Simulation summary

rhombohedral vanadium(III) chloride (No. 148), under 2 GPa pressure
functional: PBE+D3(BJ)
magnetic moment per atom: 0.50 Bohr magnetons per atom

cubic intermetallic Co₂NiAg (No. 216), under 10 GPa pressure
functional: DFT (r2SCAN)
magnetic moment per atom: 1.13 Bohr magnetons per atom

monoclinic KFeSe₂ (potassium iron selenide) (No. 15), -0.75% equibiaxial strain in (001)
functional: DFT (PBEsol)
magnetic moment per atom: 0.00 Bohr magnetons per atom

CrSe (F-43m)
functional: DFT (PBE)
magnetic moment per atom: 2.00 Bohr magnetons per atom

trigonal HfMo₂ReS₈ (hafnium molybdenum rhenium sulfide) (No. 156), -1.5% [0001] uniaxial strain
functional: PBE+D3(BJ)
magnetic moment per atom: 0.04 Bohr magnetons per atom

monoclinic VSnS₄ (vanadium tin sulfide) (No. 10), -1.6% [001] uniaxial strain
functional: DFT (r2SCAN)
magnetic moment per atom: 0.17 Bohr magnetons per atom

Li2Ni2SbO6 (C2221)
functional: DFT (r2SCAN)
magnetic moment per atom: 0.27 Bohr magnetons per atom

bcc Fe (Im-3m)
functional: DFT (r2SCAN)
magnetic moment per atom: 2.63 Bohr magnetons per atom
observed: saturation moment per atom 2.216 μB (extrapolated to 0 K)